Computed values

Task: estimate the RPBE result for a 2-atom Ni cluster on the clean TiSi$_2$ (C54) (001) surface (minimum-energy geometry found, adsorbate–surface reaction allowed) (remark: the same calculation in r2SCAN+rVV10 missed its lab check; it reacts with the surface, and a lower structure may well be missing; the thin slab distorts; the surface is metastable, as it has a lower form).
Answer: formation energy per metal atom (reference: bulk metal) -0.65 eV and mean adsorption energy per atom relative to free atoms (positive = exothermic) 4.79 eV

Task: estimate the r²SCAN with a full core hole result for an O atom (neighbours Ga at 1.86 Å (which has 4 O), Ga at 1.90 Å (4 O), Ga at 1.90 Å (4 O)) in gallium zinc oxide (amorphous, 1 Ga per 1 Zn) (melt-quench model no. 3, without defects, 1 eV smearing, energy calibration from the experimental ZnO peak position) (remark: such values missed their lab check; a learned potential made the glass).
Answer: O K-edge absorption threshold (taken at a cross-section of 0.25 Mb) 533.08 eV, centroid energy of the O K-edge absorption spectrum between 528 and 548 eV 538.66 eV, energy of the 1st of 2 peaks in the oxygen K-edge X-ray absorption spectrum 535.3 eV and O K-edge NEXAFS peak energy (2nd peak out of 2) 537.9 eV

Task: estimate the PBEsol on HSE06 geometries result for a substitutional Fe impurity at the Zr site (Fe$_\text{Zr}$) in monoclinic ZrO$_2$ (charge -2, spin 2, about C1 symmetry, nucleus: Zr with 7 O at 1.96 to 2.34 Å, 3.87 Å from the atom with the most spin) (remark: not checked against measurements).
Answer: ⁹¹Zr nuclear quadrupole coupling constant (NQCC) -21.6 MHz

Q: What does r2SCAN give for an O atom (bonded to 3 Ga; 2.82 Å from the defect) at an O vacancy with one H 4.3 Å away (charge +1; as H on metal; the missing O was bonded to 1 In and 2 Ga; the metals nearest to the vacant site are Ga at 1.9 Å, In at 2.0 Å, Ga at 2.3 Å, In at 2.9 Å and Ga at 3.5 Å) in indium gallium oxide (amorphous, 1 In per 2 Ga) (remark: such values missed their lab check; a learned potential made the glass)?
A: The ¹⁷O QCC (C_Q) is 6.55 MHz and the η$_Q$ is 0.36.

Task: estimate the PBEsol result for Al at the Σ5 (210)[001] symmetric tilt grain boundary in bcc W (1.11 solute atoms per nm²) (remark: the same calculation in r2SCAN missed its lab check).
Answer: ΔE$_{seg}$ of the lowest-energy segregation site vs. the most stable bulk W site (negative = favourable) -0.76 eV

Q: What does r²SCAN with a full core hole give for an O atom (neighbours In at 2.18 Å (which has 5 O), In at 2.26 Å (5 O), In at 2.31 Å (6 O), In at 2.35 Å (5 O); 2.15 Å from the defect) at an O vacancy (charge +2; the missing O was bonded to 2 In and 1 Zn; nearest metals Zn at 1.9 Å, In at 1.9 Å, In at 2.3 Å, In at 3.1 Å and In at 3.2 Å) in amorphous multicomponent oxide with In, Ga and Zn cations in a mole ratio of 4:1:1 (convolved with a 1 eV broadening function, energies calibrated on the observed peak of ZnO) (remark: such values missed their lab check; a learned potential made the glass)?
A: The O K-edge absorption threshold (taken at a cross-section of 0.25 Mb) is 530.91 eV, the centroid energy of the O K-edge absorption spectrum between 528 and 548 eV is 537.92 eV, the energy of the 1st of 2 peaks in the oxygen K-edge X-ray absorption spectrum is 532.3 eV and the O K-edge NEXAFS peak energy (2nd peak out of 2) is 539.5 eV.

Task: estimate the DD-RSH-CAM result for a Fe interstitial defect (Fe$_\text{i}$) in Zn$_4$SeS$_3$ [P$\bar{4}$3m, cubic] (ordered alloy).
Answer: Fe–S nearest-neighbour bond length for charge +2 2.35 angstrom, Fe–S nearest-neighbour bond length for charge +1 2.41 angstrom and Fe–S nearest-neighbour bond length for charge -1 2.39 angstrom

Task: estimate the RPBE-D3//r²SCAN+rVV10 result for BCl3 adsorbed on bare diamond(100), with symmetric dimers (2×1) (coverage 0.99 per nm², reacted: split into BCl2 (on C) and Cl (on C), 1 B-Cl bond opened) (remark: the same calculation in r2SCAN+rVV10 missed its lab check; other products may be lower).
Answer: reactive chemisorption energy, gas-phase reference (negative = exothermic) -2.45 eV

Q: What does r²SCAN with semicore states give for an O atom (bonded to 3 In and 1 Zn at 1.94 to 2.42 Å) in indium zinc oxide (amorphous, 5 In per 1 Zn) (undefected host, quenched structure no. 3) (remark: such values missed their lab check; a learned potential made the glass)?
A: The ¹⁷O QCC (C_Q) is -1.56 MHz.

Q: What does LC-ωPBE give for a dangling bond of O3≡Ge• type near the Ge(001)/GeO$_2$ interface (3.7 Å into the amorphous GeO2 from interface 2, total charge 0, reaction: Ge• + HF → Ge-F + H) (remark: one path at one site in one model; the path isn't fully converged; not checked against measurements)?
A: The E$_{TS}$ − E$_{IS}$ is 1.86 eV and the activation energy for the reverse reaction, E$_a$,r is 0.82 eV.

Q: What does HSE06 give for the C-Ca pair (C$_\text{O}$–Ca$_\text{Al}$) in alpha-Al$_2$O$_3$ (charge 0, spin 1/2, about C1 symmetry, nucleus: Al with 6 O at 1.84 to 2.02 Å, 2.56 Å from the atom with the most spin) (remark: this charge is never the stable one; the isotropic part lacks core polarization)?
A: The smallest-magnitude principal component of A(²⁷Al) is 16.5 MHz, the intermediate-magnitude principal component of A(²⁷Al) is 17.3 MHz and the largest-magnitude principal value of the ²⁷Al hyperfine tensor is 21.0 MHz.

Task: estimate the PBEsol on HSE06 geometries result for the Al-N pair (Al$_\text{Hf}$–N$_\text{O}$) in ferroelectric orthorhombic HfO$_2$ (charge +1, spin 1/2, on the O site with 3 Hf at a mean 2.10 Å, about C1 symmetry, nucleus: N with 1 O at 1.41 Å, 1 Al at 1.93 Å and 1 Hf at 2.34 Å, part of the defect and with the most spin) (remark: the electron may be partly the host's own).
Answer: isotropic part of the nitrogen-14 hyperfine tensor 21.9 MHz, axial part b of the ¹⁴N hyperfine interaction (A∥ = a$_{iso}$ + 2b) 38.3 MHz, C$_Q$(¹⁴N) -6.23 MHz and Voronoi spin population of the atom 0.748 electrons

Q: What does B3LYP-D4/C-PCM give for the transition state of the first step in aqueous-phase Si-Ge cleavage of the SiGe model compound Si(OH)F$_2$-GeH$_3$ by F⁻ (3 further explicit waters, etchant at 1 mol/L, associative path; at this point: Si-F forms)?
A: The Si-Ge bond distance (bond to the leaving group) is 2.372 angstrom, the abs(ν$_{imag}$) is 105 1/cm, the Si-F distance (forming bond) is 2.369 angstrom and the ∠(forming bond, bond to LG) is 77 deg.

Q: What does r²SCAN molecular dynamics give for the recoil ejection of SiF from the surface of 4.9 nm⁻² single-silanol α-cristobalite SiO$_2$(101) modified by 0.6 nm⁻² HF (SiF launched as a whole with 27.94 eV along the outward normal, its Si having 3 bonds to surface O and lying 3.13 Å below the outermost atom, 1.63 nm² surface cell, T = 0 K, single trajectory)?
A: The maximum slab-atom displacement d$_{max}$ as the SiF clears the surface is 2.74 angstrom.

Q: What does r2SCAN give for Ti_Ru substitutional defect at the coincidence-site interface of RuAl(110) and cubic (3C) SiC(111) with Si termination (solute replacing Ru, d = 1.1 Å from the interface plane, solute density 1/1.64 nm⁻², coincidence cell 13:20, twist 16.1°, ε(SiC) = 0.8%, -1.3%) (remark: not checked against measurements; an idealized interface, with no sites tried inside the SiC; the host has moments that may be an artifact)?
A: The segregation energy relative to a substitutional site in bulk RuAl (negative = favorable segregation) is -0.26 eV.

Q: What does PBEsol ΔSCF on r²SCAN+rVV10 geometries give for a W atom (bonded to 5 Cl, and to 2 Si and 2 Ni of the surface) of intact adsorbed WCl5 on bare (010) surface of NiSi (space group Pnma, b < a and b < c) (adsorption density 0.89 nm⁻²) (remark: its lab check passed, but had no case like this; the thin slab distorts; the surface is metastable, as it has a lower form; its calibration, in a metal, may not carry over; at best metastable, as a reacted form is lower; about the mean of a spin-split line; less sure for a transition metal in a compound)?
A: The W 4f7/2 BE (vs. E$_F$, one-point calibration to experiment) is 31.92 eV.

Task: estimate the r²SCAN+rVV10 result for the W(110)/wz-Al$_{0.67}$Sc$_{0.33}$N(0001)/W(110) heterostructure under short-circuit conditions (8 cation planes thick, ordered alloy with zigzag chains of the rarer cation, bcc W strained to fit the film, abrupt single-domain model, with 1/3 N added for each outermost cation at its top interface, polarized toward the top interface, planes counted from the interface that the polarization points away from) (remark: not checked against measurements).
Answer: out-of-plane polar off-centering of cations relative to anions in cation plane 1 0.55 angstrom, out-of-plane polar off-centering of cations relative to anions in cation plane 2 0.52 angstrom, out-of-plane polar off-centering of cations relative to anions in cation plane 3 0.52 angstrom, out-of-plane polar off-centering of cations relative to anions in cation plane 4 0.52 angstrom, out-of-plane polar off-centering of cations relative to anions in cation plane 5 0.53 angstrom and out-of-plane polar off-centering of cations relative to anions in cation plane 6 0.52 angstrom

Q: What does LAK on r²SCAN geometries give for an O atom (neighbours Zn at 1.90 Å (which has 4 O), Zn at 1.96 Å (4 O), Zn at 1.97 Å (3 O), In at 2.19 Å (6 O); H at 2.14 Å; 2.02 Å from the defect) at an O vacancy with one H 3.1 Å away (charge -1; as H on metal; the missing O was bonded to 1 Ga and 2 Zn; the metals nearest to the vacant site are Zn at 1.6 Å, Ga at 1.6 Å, Zn at 2.2 Å, Zn at 2.6 Å and In at 3.3 Å) in amorphous multicomponent oxide with In, Ga and Zn cations in a mole ratio of 2:1:1 (remark: such values missed their lab check; a learned potential made the glass; the structure isn't a minimum in HSE06; it may ionize in a larger cell; metals trap two of the electrons, and in HSE06 such forms are almost never as stable as charge +1)?
A: The ¹⁷O QCC (C_Q) is 2.64 MHz and the η$_Q$ is 0.69.

Q: What does HSE06 on r²SCAN geometries give for an O atom (of a hydroxyl; neighbours Ga at 1.92 Å (which has 5 O), In at 2.12 Å (5 O); H at 0.968 Å; 0.97 Å from the defect) at an O vacancy holding two H (charge +2; as one H on metal and a hydroxyl; the missing O was bonded to 3 Ga; nearest metals Ga at 1.9 Å, Ga at 1.9 Å, Ga at 3.1 Å, Ga at 3.8 Å and Ga at 3.9 Å) in indium gallium oxide (amorphous, 1 In per 5 Ga) (remark: such values missed their lab check; a learned potential made the glass; the sign means little, as η is near 1)?
A: The ¹⁷O QCC (C_Q) is -5.89 MHz and the η$_Q$ is 0.98.

Task: estimate the r2SCAN result for interstitial Ni diffusion in NbC [Fm$\bar{3}$m, cubic] (remark: not checked against measurements).
Answer: E$_m$ (3D) 2.49 eV and solution energy at the highest saddle point, relative to bulk Ni 6.21 eV

Q: What does HSE06 give for the Al-Si pair (Al$_\text{Si}$–Si$_\text{Hf}$) in zircon-type HfSiO$_4$ (charge -2, spin 1/2, about C1 symmetry, nucleus: Si with 3 O at 1.67 to 1.77 Å, part of the defect and with the most spin)?
A: The Voronoi spin population of the atom is 0.624 electrons, the s-projected spin magnetization within the atom's PAW sphere is 0.252 electrons, the p-orbital spin population in the atom's PAW sphere is 0.159 electrons and the N$_d$↑ − N$_d$↓ in the atom's PAW sphere is 0.004 electrons.

Q: What does RPBE at r²SCAN's lattice give for the C-Li pair (C$_\text{N}$–Li$_\text{Al}$) in wurtzite AlN [P6$_3$mc, hexagonal] (charge -2, C3v symmetry, local vibrational mode: the only one, mostly of atoms other than the defect's C and Li, in a phonon gap) (remark: its lab check passed, but had no case like this)?
A: The harmonic vibrational frequency is 589 1/cm.

Q: What does r2SCAN give for the Al-H pair (Al$_\text{Si}$–H$_\text{i}$) in zinc-blende SiC (3C polytype, charge 0, Cs symmetry, local vibrational mode: the 3rd highest of 3, a bend or wag of H across its bond to C, in a phonon gap) (remark: its lab check passed, but had no case like this)?
A: The harmonic vibrational frequency is 691 1/cm.

Q: What does optB88-vdW//rev-vdW-DF2 give for the dissociation of adsorbed CH$_3$CH$_2$CH$_2$CH$_3$ into adsorbed CH$_3$CH$_2$CH$_2$CH$_2$ and H on the Co/Si-terminated CoSi$_2$(110) surface (remark: not checked against measurements)?
A: The reaction energy relative to isolated adsorbed species, without coadsorbate interactions is 0.06 eV.